Compound; Symmetry; Case; Method; Remark; Result
zincblende GaP; -; Hf at the Ga position (Hf_Ga), charge 0, spin 1/2, about D2 symmetry, nucleus: P with 3 Ga at 2.35 to 2.36 Å and 1 Hf at 2.49 Å, 2.49 Å from the atom with the most spin, mean of 4 alike; r2SCAN on HSE06 geometries; the isotropic part lacks core polarization; "³¹P Fermi contact hyperfine constant -43.6 MHz; ³¹P dipolar HFC A_dip (A∥ = A_iso + 2A_dip) 1.66 MHz"
HfF4 (100); -; ligand transfer F* + AlH(CH3)2 → H* + AlF(CH3)2, which hands H to a top Hf atom (originally bonded to 6 F), 1.52 nm² surface cell; rev-vdW-DF2//r2SCAN+rVV10; not checked against measurements; "ΔE_ads before reaction (negative if bound) -1.57 eV; energy of the separated products relative to the separated reactants 0.47 eV; final-state energy before desorption, relative to the separated reactants -1.28 eV; E_des of the gaseous product 1.74 eV"
stibnite Sb2S3; Pnma; Be at the Sb position (Be_Sb), 4c Wyckoff site, 6 S neighbors at an average of 2.84 Å, chemical potentials referenced to the elemental phases (Δμi = 0); HSE06; not checked against measurements; "formation energy (EF = Eg/2) -0.86 eV; equilibrium charge state for a mid-gap Fermi level -1 e; formation energy in the +1 charge state with the Fermi level at the valence band maximum -1.42 eV; formation energy in the -1 charge state with the Fermi level at the valence band maximum 0.06 eV"
CH3CH(CH3)OH* → CH3CH(CH2)OH* + H* on acac-precovered Rh(111) (1.9 acac/nm²); -; 1.57 nm² cell, acac: acetylacetonate; rev-vdW-DF2; "this method missed its lab check on clean surfaces' barriers; the clean surface's cell may differ in width"; difference in gas-referenced transition-state energy between the covered and clean surfaces (covered − clean) -0.14 eV
hexagonal GeO2; -; Al–Hf complex (Al_Ge–Hf_Ge), charge 0, spin 1/2, about C1 symmetry, nucleus: O with 1 Al at 1.81 Å and 1 Hf at 2.03 Å, with the most spin; DD-PBE0 on HSE06 geometries; HSE06, which gave the structure, may spread the hole too far; "¹⁷O Fermi contact term -49.7 MHz; axial component of the ¹⁷O hyperfine tensor, (A∥ − A_iso)/2 -115 MHz; ¹⁷O quadrupolar coupling constant CQ -13.6 MHz; spin density integrated over the atom's Voronoi cell 0.774 electrons"
amorphous indium gallium zinc oxide with an atomic ratio of In:Ga:Zn = 2:1:3; -; "Ga atom (bonded to 4 O; 2.98 Å from the defect) at interstitial H (charge -1; as H on metal; nearest metals Zn at 1.7 Å, Ga at 1.8 Å, In at 2.6 Å, Ga at 3.0 Å and Zn at 3.0 Å)"; HSE06 on r2SCAN geometries; "such values missed their lab check; a learned potential made the glass; usually not the lowest form at this charge"; ⁷¹Ga NMR quadrupolar coupling parameter C_Q 14.3 MHz
Si self-diffusion along the Σ3 (112)[1-10] symmetric tilt grain boundary in diamond-cubic Si; -; charge state q = 0; r²SCAN; "not checked against measurements; not relaxed in its magnetic state"; activation energy difference relative to bulk diffusion, along the easiest direction -1.50 eV
Nb(110) at a terrace loading of 3.3 F/nm²; -; etch step *NbF + *F → NbF2(g) (the Nb is an adatom, and takes F from the terrace), 1.23 nm² surface cell; transition-state theory on rev-vdW-DF2//r2SCAN+rVV10; "not checked against measurements; a higher saddle may lie on the way; the products lie above the transition state"; "log10 k for crossing the barrier at 25 °C (k in s⁻¹) 7.4; log10 k for crossing the barrier at 250 °C (k in s⁻¹) 9.8; log10 k for crossing the barrier at 600 °C (k in s⁻¹) 11.1"
monoclinic ZrO2; -; Ta–O complex (Ta_Zr–O_i), charge 0, spin 1/2, about C1 symmetry, nucleus: Ta with 7 O at 1.94 to 2.31 Å, part of the defect, 3.73 Å from the atom with the most spin; DD-PBE0 on HSE06 geometries; this charge is never the stable one; spin density integrated over the atom's Voronoi cell -0.001 electrons
InAl3P4; P-43m; interstitial Mn, an ordered alloy; r2SCAN with HSE06 band edges; "a lower state may be missing; less sure for a partly filled d or f shell; the host's gap may be too narrow"; "(1+/2+) defect level above the top of the valence band 1.53 eV; (1+/2+) defect level below the bottom of the conduction band 0.87 eV; (0/1+) defect level above the top of the valence band 1.99 eV; (0/1+) defect level below the bottom of the conduction band 0.42 eV"
elementary step CH3OH* + I* → CH3O* + HI* on Mo(111); -; -; harmonic transition-state theory on RPBE//rev-vdW-DF2; -; "log10 of the forward rate constant in site⁻¹ s⁻¹ at 200 °C and unit coverages -1.9; log10 of the forward rate constant in site⁻¹ s⁻¹ at 300 °C and unit coverages 0.8; log10 of the forward rate constant in site⁻¹ s⁻¹ at 400 °C and unit coverages 2.6; log10(k_rev/s⁻¹) at 300 °C, per site at unit coverages 13.1"
HfO2 (amorphous) contacted on both sides by Ti3AlC(001); -; "O atom (bonded to 4 Hf at 2.09 to 2.49 Å; 3.9 Å from the defect's centre; 4.2 Å into the amorphous HfO2 from the electrode's outer plane) at interstitial O (1.2 Å outside the electrode's outer plane) in a stack"; LAK ΔSCF on r2SCAN geometries; "atoms' shifts narrowly missed their lab check; one small model of the interface; includes a wider rearrangement of the stack; the stack's own moments are left out; the shift's zero is unsure by a few tenths of an eV"; O 1s binding energy shift with respect to the average in defect-free amorphous HfO2 at 3–5.5 Å from the metal 0.16 eV